Formula & System & Method & Remark & Result \\
\hline
gaseous Mo(MeCp)(CO) & name: carbonyl(methylcyclopentadienyl)molybdenum & ωB97M-V//ωB97X-D3(BJ) & a ground state's spin is unsure & E(cation//cation) − E(cation//neutral) -0.28 eV \\
atomic Ni adsorbed on Al/Ni-terminated NiAl(110) precovered with 7.5 Al(CH3) per nm² & in-plane cell area 0.94 nm² & r²SCAN+rVV10//rev-vdW-DF2 & the same calculation in rev-vdW-DF2 missed its lab check on clean surfaces & E_f vs. bulk Ni -0.39 eV; change in E_ads with respect to the pristine surface (positive = less strongly bound) -1.59 eV \\